Computed values

Calculations on WCa2SrN4 (space group Pbca) with DFT-r2SCAN yield a m*h,b of 5.4 m_0, a hole effective mass along the c axis of 6.6 m_0 and a hole mass along the a-axis of 7.4 m_0. With r2SCAN+rVV10, we obtain for C14H16F2N2O3 (space group P-1) a mh* (2° from b) of 2.9 m_0. Calculations on YPbLiS3 (space group C2/m) with DFT-r2SCAN yield a m*h,b of 0.23 m_0, an effective hole mass along a direction tilted 25° from the c axis of 0.51 m_0 and an effective hole mass 11° away from the [101] direction of 0.95 m_0. Calculations on CuLa3GeS7 (space group P6_3) with DFT-r2SCAN yield an in-plane (ab) hole effective mass of 1.8 m_0 and a hole effective mass along the c axis of 7.5 m_0. Calculations on Mg2PbRb3F9 (space group P-3m1) with DFT-r2SCAN yield an in-plane (ab) hole effective mass of 3.6 m_0. With DFT-r2SCAN, we obtain for CuHo2SrO5 (space group Pnma) a hole mass along the a-axis of 8.5 m_0, a m*h,b of 14 m_0 and a hole effective mass along the c axis of 41 m_0. With DFT-r2SCAN, we obtain for IrRuBa3LiO9 (space group P6_3mc) an in-plane (ab) hole effective mass of 7.8 m_0 and a hole effective mass along the c axis of 1.7 m_0. Calculations on CrFeCsCl6 (space group C2) with r2SCAN+U+rVV10 yield a hole mass along the a-axis of 9.6 m_0. With r2SCAN+rVV10, we obtain for YTlSeS (space group P-6m2) an in-plane (ab) hole effective mass of 0.55 m_0 and a hole effective mass along the c axis of 0.20 m_0. With r2SCAN+rVV10, we obtain for AlHS (space group Pnnm) a m*h,b of 1.0 m_0, a hole mass along the a-axis of 1.6 m_0 and a hole effective mass along the c axis of 1.9 m_0. Calculations on ZnYCsO3 (space group Cmcm) with DFT-r2SCAN yield a hole effective mass along the c axis of 3.7 m_0, a hole mass along the a-axis of 4.5 m_0 and a m*h,b of 24 m_0. With r2SCAN+rVV10, we obtain for TlSbSe2 (space group P2_1/m) a hole eff. mass (18° from a) of 0.20 m_0, a m*h,b of 0.37 m_0 and a hole mass 18° off the ab-plane normal of 1.2 m_0.